Simulation summary

With RPBE, we obtain for GaAl₃ZnCdO₈ in P1̄ (remark: doubtful: it includes the strain energy of another functional's geometry) an energy of mixing from CdZnGa4O8 and CdZnAl4O8 in the C2/m structure of 4.635 meV/atom.